Simulation summary

the (101̄0) Sc₂AsTe surface (No. 166) (11.3 Å thick film) was studied in HSE06, where its electron work function equals 3.5 eV.
Within r2SCAN, the (101̄0) CoAgAl₂ surface (No. 164) (9.8 Å thick film) is found to have an electron work function of 4.3 eV.
the (1 1 1) Ti₃In surface (No. 221) (4.7 Å thick film) was studied in HSE03, where its electron work function equals 4.1 eV.
Within HISS, a (101) film of PdAuAl₄ (slab thickness ca. 14 Å, Miller indices {111} in the underlying cubic lattice, Sn substitution at the outermost Al positions) is found to have an electron work function of 4.4 eV.
Within HSE06, a (110) film of MgZr₂Pt (ca. 12 Å thick, outermost magnesium exchanged for calcium) is found to have an electron work function of 3.2 eV.
the (1 0 0) Co₂B surface (No. 140) (4.9 Å thick film) was studied in HISS (remark: doubtful), where its electron work function equals 3.6 eV.
the (1 1 0) RhZnSn surface (No. 216) (10.7 Å thick film) was studied in PBEsol, where its electron work function equals 4.5 eV.
Within LDA, the (101) surface of ZrMnGe2 (P4/nmm) (10.4 Å film) is found to have an electron work function of 4.6 eV.
Within r2SCAN, the (1 0 0) Cd₄FeOSe₄ surface (No. 82) (18.1 Å thick film) is found to have an electron work function of 5.0 eV.
Within LDA, the (1 1 0) CaInAs surface (No. 129) (11.7 Å thick film) is found to have an electron work function of 4.4 eV.
Within rVV10, a sheet of NbSeTe (R3m) (1 layer) (remark: doubtful) is found to have an electron work function of 5.4 eV.
the (1 1 0) Pt₄Cu surface (No. 87) (4.3 Å thick film) was studied in HSE06, where its electron work function equals 5.5 eV.